First-principles data

Ag (metallic silver) (No. 225), unsupported nanowire of diameter 1.51 nm with its axis along [110], made, 30 atoms per repeat, 300 K, current along the wire by PBEsol + non-self-consistent spin-orbit coupling on rescaled r²SCAN geometries (remark: not checked against measurements) -> ballistic conductance G_b 21.7 G₀, ballistic conductance per unit cross-sectional area 0.966 ×10¹⁵ S/m², per-area ballistic conductance ratio (G/A)/(G/A)_bulk 1.04, conductivity relative to bulk at the same constant relaxation time 0.906